crystal & space group & case & functional & effective mass of electrons [m_0] \\
\hline
Be2BO3H & R-3c & - & DFT (r2SCAN) & 1.29 \\
LiAgB2S4 & I-4 & - & GLLB-SC & 0.46 \\
W3Se3S2Te & Cm & shear strain of +6.75% between the [100] and [010] directions & DFT (PBEsol) & 0.61 \\
BaGe3S4 & Cmmm & - & DFT (r2SCAN) & 0.16 \\